Computed values

the gas-phase dissociative electron attachment e⁻ + SiEt2Cl → SiEtCl⁻ + C2H5
functional: CCSD(T)//ωB97X-D3(BJ)
remark: not checked against measurements
0 K thermochemical limit for the reaction: 1.33 eV

gaseous VMe2, name: dimethylvanadium
functional: ωB97X-D3(BJ)
zero-point vibrational energy (ZPVE): 1.835 eV

low-density amorphous InGaZnO4 (5.53 g/cm³), In atom (bonded to 4 O; 3.16 Å from the defect) at an O vacancy (charge +2; the missing O was bonded to 1 In, 1 Ga and 1 Zn; nearest metals Zn at 2.4 Å, In at 2.5 Å, Ga at 2.7 Å, Zn at 3.0 Å and In at 3.2 Å)
functional: HSE06 on r²SCAN geometries
remark: such values missed their lab check, which had only other elements; a learned potential made the glass
C_Q (e²qQ/h) of ¹¹⁵In: 300 MHz

diamond cubic Si [Fd-3m], Er on Si's site, charge -1, Er relaxed off the site
functional: HSE06 (partly with r²SCAN force constants) + T-matrix
remark: not checked against measurements; from a small supercell, whose images affect the defect strongly; rough, as an atom is too loosely held to be harmonic
phonon frequency at the scattering resonance: 1.0 THz

clean (110) surface of molybdenum, Mo(C6H6)2 adsorbed on a full inhibitor layer of acetylacetone (enol) (bound by Hacac → C5H7O2* + ½ H2; 3.3 per nm²), 1.54 nm² cell
functional: transition-state theory on optB88-vdW//r²SCAN+rVV10
remark: not checked against measurements; a structure isn't fully relaxed; with estimated vibrations
Arrhenius parameter E_a of molecular desorption at 250 °C: 0.56 eV
lg(k_des/s⁻¹), molecular desorption, T = 150 °C: 9.8
lg(k_des/s⁻¹), molecular desorption, T = 250 °C: 11.1
lg(k_des/s⁻¹), molecular desorption, T = 350 °C: 11.9

acetic acid adsorbed on hydroxylated wurtzite ZnO(0001), with 5.6 bridging OH per nm², coverage 0.92 per nm², reacted: split into C2H3O2 (on Zn) and H (on O), 1 O-H bond opened
functional: ωB97M-V//r²SCAN+rVV10
remark: not checked against measurements; the slab has an unscreened polarization field; other products may be lower
energy change on reactive adsorption of the gas-phase molecule (negative if exothermic): -2.13 eV

1 ML H(fcc)/Ru(0001), butanethiol adsorbed, 1.01 nm² cell
functional: r²SCAN+rVV10
minimum interatomic distance between S of the adsorbed molecule and Ru of the substrate surface: 3.38 angstrom
Bader net charge of the adsorbate: 0.07 e

clean monoclinic HfO2(001) slab, surface Hf atom (bonded to 5 O, and to 2 O of the adsorbate; 0.9 Å below the adsorbate-free surface's top heavy atom; one of 2 alike) beside reacted O3 (split into O2 (on Hf) and O (on Hf and O)), coverage 0.95 per nm²
functional: r²SCAN ΔSCF on r²SCAN+rVV10 geometries
remark: its lab check passed, but had no case like this; the surface is metastable, as it has a lower form; its calibration, in a metal, may not carry over; other products may be lower; less sure for a transition metal in a compound
Hf 4f7/2 XPS binding energy referred to the vacuum level of the surface before adsorption and calibrated to a single measured peak: 22.18 eV

the gas-phase dissociative ionization e⁻ + AsO2Cl → AsOCl + O⁺ + 2 e⁻
functional: CCSD(T)//ωB97X-D3(BJ)
remark: not checked against measurements
0 K thermochemical limit for the reaction: 16.40 eV

non-crystalline In–Ga–Zn oxide with [In]:[Ga]:[Zn] = 4:1:1, In atom (bonded to 5 O; 2.65 Å from the defect) at interstitial H (charge +1; as a hydroxyl; nearest metals Zn at 2.5 Å, In at 2.6 Å, Ga at 2.6 Å, In at 2.7 Å and In at 3.0 Å)
functional: DFT-r2SCAN
remark: such values missed their lab check, which had only other elements; a learned potential made the glass
C_Q (e²qQ/h) of ¹¹⁵In: -362 MHz
asymmetry η_Q of the quadrupole coupling tensor: 0.41

a single Cu adatom on Cu(111) under 1.5% of biaxial compression
functional: r²SCAN+rVV10
minimum adatom–Cu distance at the TS of the lowest-barrier hop: 2.29 angstrom
z_TS − z_top(clean) for the lowest-barrier hop: 1.82 angstrom
Bader charge at the transition state for the most favourable hop: 0.06 e
abs(m_s) of the adatom from Hirshfeld partitioning, saddle point of the lowest-barrier hop: 0.00 Bohr magnetons

amorphous Ga2O3, Ga atom (bonded to 4 O; 3.54 Å from the defect) at an O vacancy holding two H (charge +2; as one H on metal and a hydroxyl; the missing O was bonded to 3 Ga; nearest metals Ga at 1.8 Å, Ga at 1.9 Å, Ga at 2.4 Å, Ga at 3.1 Å and Ga at 3.5 Å)
functional: DFT-r2SCAN
remark: such values missed their lab check; a learned potential made the glass
gallium-71 quadrupolar coupling C_Q: 33.5 MHz
asymmetry η_Q of the quadrupole coupling tensor: 0.24